| formula | case | method | remark | ¹⁸³W hyperfine tensor principal value of smallest magnitude [MHz] | intermediate-magnitude principal value of A(¹⁸³W) [MHz] | A(¹⁸³W) principal value (largest in magnitude) [MHz] |
|---|---|---|---|---|---|---|
| monoclinic HfO2 | La-W pair (La_Hf–W_Hf), charge 0, spin 1/2, about C1 symmetry, nucleus: W with 7 O at 1.92 to 2.23 Å, part of the defect and with the most spin | DFT-HSE06 | transition-metal guests' couplings missed their lab check; much of the isotropic part may be the PAW potential's error; the PAW potential made test molecules' isotropic parts too large; the orbital term is left out, and may be large; the isotropic part lacks core polarization; in a test radical the isotropic part was over 25% off the all-electron value | -110 | -185 | -235 |